Simulation summary

Formula; Symmetry; Theory; Result; measured
Fe₄B₆O₁₂S; Cm; hybrid DFT (HSE06); largest magnitude of the magnetisation integrated over one Fe-centred atomic sphere 3.34 Bohr magnetons; -
LuWO₄; P2/c; hybrid DFT (HSE06); largest magnitude of the magnetisation integrated over one W-centred atomic sphere 0.38 Bohr magnetons; -
Ag₃MnBr₂Cl₆; C2/m; hybrid DFT (HSE06); "largest magnitude of the magnetisation integrated over one Mn-centred atomic sphere 3.77 Bohr magnetons; largest magnitude of the magnetisation integrated over one Ag-centred atomic sphere 0.33 Bohr magnetons; largest magnitude of the magnetisation integrated over one Br-centred atomic sphere 0.24 Bohr magnetons; largest magnitude of the magnetisation integrated over one Cl-centred atomic sphere 0.11 Bohr magnetons"; -
Na₂CoGeO₄; Pmn2₁; hybrid DFT (HSE06); largest magnitude of the magnetisation integrated over one Co-centred atomic sphere 2.51 Bohr magnetons; Na2CoGeO4 (phase not stated): ordered moment 3 μB (for Co, 1.2 K)
Na₂LiNiCl₆; P1; hybrid DFT (HSE06); largest magnitude of the magnetisation integrated over one Ni-centred atomic sphere 1.14 Bohr magnetons; -
ZnFe2V3O11; P-1; hybrid DFT (HSE06); "largest magnitude of the magnetisation integrated over one Fe-centred atomic sphere 3.90 Bohr magnetons; largest magnitude of the magnetisation integrated over one O-centred atomic sphere 0.11 Bohr magnetons"; -
Sr₆InCr(BO₃)₆; R3̄; hybrid DFT (HSE06); largest magnitude of the magnetisation integrated over one Cr-centred atomic sphere 2.47 Bohr magnetons; -
Li₂UF₆; P3̄1m; hybrid DFT (HSE06); largest magnitude of the magnetisation integrated over one U-centred atomic sphere 1.68 Bohr magnetons; -